Computed values

When the initial uptake of tricarbonyl(trimethylenemethane)ruthenium with no inhibitor on bare Ru(0001) versus amorphous Si3N4 with 4.3 F and 4.3 NH per nm² (precursor at 10 Pa) is calculated with transition-state theory on optB88-vdW//r²SCAN+rVV10 (no better than guessing on published processes) (remark: r2SCAN+rVV10 missed its lab check on sticking probabilities; first steps on ideal surfaces, not a film's selectivity; one patch of a glass that a learned potential made; the limits are for a further step that takes 1 s or no time; the slab has a lower form; this approach missed its lab check on selectivity; uptake on Ru(0001) may be too high; uptake on fluorinated Si3N4 may be too low), the lower limit of log10 of the uptake rate on Ru(0001) over that on fluorinated Si3N4 (250 °C) is 10.9, the lower limit of log10 of the uptake rate on Ru(0001) over that on fluorinated Si3N4 (350 °C) is 9.9, the upper limit of log10 of the uptake rate on Ru(0001) over that on fluorinated Si3N4 (250 °C) is 13.4 and the upper limit of log10 of the uptake rate on Ru(0001) over that on fluorinated Si3N4 (350 °C) is 12.7.